Simulation summary

TaPdTe5 in Cmcm was studied in r2SCAN+rVV10, where its average Bader charge of Pd equals -0.20 e, its average Bader charge of Ta equals 1.40 e and its average Bader charge of Te equals -0.24 e. Within r²SCAN, L21 PrCu2In is found to have an average Bader charge of Pr of 1.34 e, an average Bader charge of Cu of -0.56 e and an average Bader charge of In of -0.22 e. TlIBr5 in P-1 was studied in r2SCAN+rVV10, where its average Bader charge of Tl equals 1.09 e, its average Bader charge of I equals 0.55 e and its average Bader charge of Br equals -0.33 e. Ca3AuAl3Si2 in P-62m was studied in r²SCAN, where its average Bader charge of Ca equals 1.33 e, its average Bader charge of Au equals -3.01 e, its average Bader charge of Al equals 1.18 e and its average Bader charge of Si equals -2.26 e. Within r²SCAN, SmMn4Co8 in I4/mmm is found to have an average Bader charge of Sm of 1.51 e, an average Bader charge of Mn of 0.19 e and an average Bader charge of Co of -0.29 e. KRhSeS in R3m was studied in r²SCAN, where its average Bader charge of K equals 0.78 e, its average Bader charge of Rh equals 0.48 e, its average Bader charge of Se equals -0.52 e and its average Bader charge of S equals -0.74 e. YCu2Sn in P63/mmc was studied in r²SCAN, where its average Bader charge of Y equals 1.67 e, its average Bader charge of Cu equals -0.60 e and its average Bader charge of Sn equals -0.46 e. Within r²SCAN, HfZr2NiPd3As4 in Pm is found to have an average Bader charge of Hf of 1.79 e, an average Bader charge of Zr of 1.64 e, an average Bader charge of Ni of -0.17 e, an average Bader charge of Pd of -0.47 e and an average Bader charge of As of -0.87 e.